Crystal; System; Theory; Remark; Upper bound on log10 k_HPL at 100 °C (k in cm³/molecule/s); Upper bound on log10 k_HPL at 200 °C (k in cm³/molecule/s); Upper bound on log10 k_HPL at 300 °C (k in cm³/molecule/s); Upper bound on log10 k_HPL at 400 °C (k in cm³/molecule/s)
gas-phase abstraction Ni(dmap)2 + OH → Ni(CH3N(CH3)CHCH(CH3)O)(dmap) + H2O; dmap: 1-dimethylamino-2-propoxide; collision theory for hard spheres 5 Å across; "not checked against measurements; no saddle was found, and the real rate may be far lower"; -9.3; -9.2; -9.2; -9.1
Ta(CH3)3Cl2 + BH3 → TaH(CH3)3Cl + BH2Cl (gas-phase ligand exchange); -; collision-limit rate theory on PBE0-D3(BJ)//ωB97X-D3(BJ); "not checked against measurements; no saddle was found, and the real rate may be far lower"; -19.2; -16.8; -15.1; -13.9